* Ca12MgZn5 (Immm): r2SCAN magnetization M 0.00 Bohr magnetons per atom
* Hf3C2N (Immm), start: r²SCAN: G0W0@r2SCAN excited-electron lifetime at 2 eV from one-shot GW 10.8 fs, λ_IMFP of electrons at an energy of 2 eV (G0W0) 10.0 nm, G0W0 hole lifetime at 2 eV 19.5 fs, hole IMFP at 2 eV (G0W0) 11.1 nm, λ_IMFP of electrons at an energy of 5 eV (G0W0) 1.6 nm
* CsSmSiS4 (P2_12_12_1): r2SCAN+rVV10 ρ_calc 3.87 g cm⁻³, energy relative to competing phases -53 meV/atom; vs lab value: CsSmSiS4 (orthorhombic): density 3.814 g/cm³ (single crystal, X-ray density)
* TlMnCl3 (Pnma): HSE06 calculated direct band gap 5.25 eV, calculated electronic band gap Eg with SOC included 5.08 eV
* Ti6BN3(20-1) surface (P2_1/m): r2SCAN WF 4.30 eV
* weberite-type Ba2U2O7: r2SCAN+U (remark: without scattering by spins) κL along a at 300 K (BTE, r2SCAN+U) 1.62 W/m·K, lattice thermal conductivity along the b axis at 300 K (BTE, r2SCAN+U) 1.71 W/m·K, lattice thermal conductivity along the c axis at 300 K (BTE, r2SCAN+U) 1.58 W/m·K, r2SCAN+U Boltzmann-transport lattice thermal conductivity κl along the highest-κ direction at 300 K 1.71 W/m·K, r2SCAN+U BTE mean phonon thermal conductivity at 300 K neglecting phonon-isotope scattering 1.64 W/m·K
* NiTaO4 (I4_1md): r2SCAN+U cell volume per atom 10.7 Å³ per atom
* BaAu4Ga4 (P42/nmc): r2SCAN incompressibility 74 GPa
* SrAs2S4 (P1): r2SCAN+rVV10 formation energy -0.79 eV/atom
* Ca3Ga3Al (Imm2): r2SCAN G 24 GPa, Young's modulus 59 GPa
* Sb2TeI (R-3m): Meep, on r2SCAN+rVV10 polarization contrast ratio of the wire grid at a wavelength of 193 nm 5.2 dB, TM transmittance of the wire grid at 193 nm 18 %
* MgZr2 (R-3m), (10-11) surface: r2SCAN+rVV10 WF 3.83 eV